First-principles data

Rb2K2Na4Se3S [I4mm, #107] by optB88-vdW (remark: doubtful: it includes the strain energy of another functional's geometry) -> energy of mixing ΔE_mix (reference states: RbKNa2Se2 and RbKNa2S2, both in space group P4mm) 4.910 meV atom⁻¹
Rb2K2Na4SeS3 [I4mm] by ωB97X (remark: doubtful: it includes the strain energy of another functional's geometry) -> energy of mixing ΔE_mix (reference states: RbKNa2Se2 and RbKNa2S2, both in space group P4mm) 4.843 meV atom⁻¹
RbKNa2SeS [Imm2, #44] by r2SCAN+D4 (remark: doubtful: it includes the strain energy of another functional's geometry) -> energy of mixing ΔE_mix (reference states: RbKNa2Se2 and RbKNa2S2, both in space group P4mm) 3.954 meV atom⁻¹